Calculated properties

HSE (33% exact exchange) with charged-cell correction predicts that GaP doped to 10^18.4 cm⁻³ with magnesium, grown at 950 °C in 10^−1 bar of hydrogen with the anion chemical potential a fraction 0.5 of the way from the anion-poor to the anion-rich limit, and subsequently annealed at 550 °C has an acceptor level measured from the valence-band edge of 0.0392 eV.